Computed values

Task: estimate the DFT-r2SCAN result for cesium calcium chloride (Cs2CaCl4) (I4/mmm, no. 139).
Answer: static dielectric constant 7.6

Q: What does LAK give for SiSn (P63mc) (at 2 GPa)?
A: The cell volume per atom is 27.5 Å3/atom.

Task: estimate the DFT-PBEsol result for SrTbZn2Ga2 (P-3m1).
Answer: formation energy per atom -0.51 eV/atom

Q: What does DFT-HSE06 give for the Y-Ag-Cu-In compound YAgCuIn (Imm2, no. 44)?
A: The theoretical E_g is 0.00 eV.

Q: What does DFT-r2SCAN give for magnesium calcium fluoride (MgCa2F6) (P-31m, no. 162)?
A: The m_h* (harmonic average over directions) is 2.209 mₑ.

Q: What does DFT-PBEsol give for francium potassium bromide (FrK3Br4) (Cmmm, no. 65) (remark: doubtful)?
A: The m_h* (harmonic average over directions) is 1.321 mₑ.

Q: What does r2SCAN+rVV10 give for the Co-Ni-Sn compound CoNiSn4 (R-3m, no. 166)?
A: The D(E) averaged from about 0.2 eV below to about 0.2 eV above E_F is 0.324 states/eV per atom.

Task: estimate the DFT-r2SCAN result for Cu2 Ni1 O4 Si1 (P2/m, no. 10) (+1.6% uniaxial strain along [001], other dimensions held) (remark: without LO-TO splitting).
Answer: highest optical phonon frequency at Γ 765 1/cm

Q: What does r2SCAN+D4 give for Ag1 Cu1 O10 Se4 (P-1, no. 2)?
A: The magnetization M is 0.00 μ_B/atom.

Q: What does DFT-r2SCAN give for MgMnPt2 (Pmmm) (+1.5% uniaxial strain along [110])?
A: The magnetization M is 0.00 μ_B/atom.

Task: estimate the PET-OMat-S (machine-learned potential) result for Ag2 P1 S4 (I-42m, no. 121).
Answer: cell volume per atom 24.3 Å3/atom

Task: estimate the DFT-r2SCAN result for Al1 Cd1 In1 Se3 Te1 (P1, no. 1) (+2.4% uniaxial strain along [100]).
Answer: lowest optical-branch frequency at the BZ center (negative for an imaginary mode) 55.30 1/cm, average high-frequency dielectric constant 6.497 and polarization-averaged long-wavelength refractive index 2.549

Q: What does N12 give for lead cadmium selenide (PbCd2Se3) (Imm2, no. 44)?
A: The electron effective mass m* is 0.38 mₑ.

Q: What does LDA (VWN) give for Cl2 F1 Y1 (P63/mmc, no. 194) (on the lattice of YFBr2)?
A: The theoretical direct gap E_g,dir is 4.442 eV.

Task: estimate the DFT-r2SCAN result for O6 Pb1 S1 Sr1 (P312, no. 149).
Answer: cell volume per atom 13.4 Å3/atom

Q: What does RPA@r2SCAN give for Ag2Al (I4/mmm)?
A: The formation energy per atom is -0.04 eV/atom.